Calculated properties

YbAg3 (Pmmn, #59) by PBEsol, quasi-harmonic to first order => PBEsol coefficient of linear thermal expansion (CLTE) at room temperature, averaged over the three axes 22.6 10⁻⁶/K, mode-averaged Grüneisen parameter at room temperature calculated with the PBEsol functional 2.35, PBEsol thermal pressure coefficient at room temperature 5.06 MPa/K